We ran LDA (VWN) on Pb2TiNbO6 in P4/mmm, tetragonal ((001) plane strained biaxially by +2%) and found that its density of states N(E) averaged over approximately EF ± 0.2 eV is 0.264 states/eV per atom. We ran r²SCAN on CV2 in P-3m1, trigonal (+1.2% [11-20] uniaxial strain) and found that its density of states N(E) averaged over approximately EF ± 0.2 eV is 0.489 states/eV per atom, its average band velocity magnitude at EF is 3.333 10⁵ m/s, its strain energy per atom is 2.220 meV atom⁻¹ and its uniaxial stress (+ tensile, − compressive) is -0.683 GPa. When AgCu in Pm-3m is calculated with SCAN+rVV10, the density of states N(E) averaged over approximately EF ± 0.2 eV is 0.276 states/eV per atom and the average band velocity magnitude at EF is 13.13 10⁵ m/s. We ran r²SCAN on Nb5Pt in Cmmm, orthorhombic and found that its density of states N(E) averaged over approximately EF ± 0.2 eV is 0.767 states/eV per atom. When AlGa in R-3m, rhombohedral (at the lattice parameters of MgGa) is calculated with GGA-PBEsol, the density of states N(E) averaged over approximately EF ± 0.2 eV is 0.411 states/eV per atom, the average band velocity magnitude at EF is 13.62 10⁵ m/s, the intraband plasma frequency ωp (isotropic average) is 11.34 eV, the unscreened plasma energy in the basal plane is 11.04 eV, the bare c-axis plasma frequency ωp,c is 11.92 eV and the ρ × λ (directional average) is 5.913 10⁻¹⁶ Ω m². We ran r²SCAN on NbRhAg2 in P4/mmm, tetragonal (at the lattice parameters of NbRhCo2) and found that its density of states N(E) averaged over approximately EF ± 0.2 eV is 0.943 states/eV per atom and its average band velocity magnitude at EF is 3.452 10⁵ m/s. When Nb4C2PS in P-6m2, hexagonal is calculated with optB88-vdW, the density of states N(E) averaged over approximately EF ± 0.2 eV is 0.417 states/eV per atom. We ran LDA on IrNiCu in I4mm, tetragonal (at the lattice parameters of CoNiCu) and found that its density of states N(E) averaged over approximately EF ± 0.2 eV is 1.099 states/eV per atom and its average band velocity magnitude at EF is 2.988 10⁵ m/s. We ran HSE12 on InGa3AsSb3 in R3m, rhombohedral and found that its density of states N(E) averaged over approximately EF ± 0.2 eV is 0.024 states/eV per atom. When ScNbGa in P4/nmm, tetragonal is calculated with rev-vdW-DF2 (remark: doubtful: the cell isn't fully relaxed), the density of states N(E) averaged over approximately EF ± 0.2 eV is 0.596 states/eV per atom. When MgLa2Y in P4mm, tetragonal is calculated with SCAN, the density of states N(E) averaged over approximately EF ± 0.2 eV is 1.240 states/eV per atom and the average band velocity magnitude at EF is 2.937 10⁵ m/s. When Mg2ScPd3 in P4/mmm, tetragonal is calculated with r²SCAN+SOC, the density of states N(E) averaged over approximately EF ± 0.2 eV is 0.433 states/eV per atom. We ran HSE06 on Fe2NiPb in F-43m, cubic and found that its density of states N(E) averaged over approximately EF ± 0.2 eV is 0.360 states/eV per atom, its spin polarization near the Fermi level is -33.72 % and its largest local spin magnetic moment μ_spin is 3.276 μB. We ran LDA on SnGeS4 in Cmmm, orthorhombic and found that its density of states N(E) averaged over approximately EF ± 0.2 eV is 0.154 states/eV per atom. We ran HSE12s on IrOI2 in Immm, orthorhombic and found that its density of states N(E) averaged over approximately EF ± 0.2 eV is 0.368 states/eV per atom and its average band velocity magnitude at EF is 5.265 10⁵ m/s. We ran r²SCAN on PtCu in P4/nmm and found that its density of states N(E) averaged over approximately EF ± 0.2 eV is 0.712 states/eV per atom, its average band velocity magnitude at EF is 4.818 10⁵ m/s, its intraband plasma frequency ωp (isotropic average) is 6.937 eV, its unscreened plasma energy in the basal plane is 7.573 eV, its bare c-axis plasma frequency ωp,c is 5.447 eV and its ρ × λ (directional average) is 7.549 10⁻¹⁶ Ω m².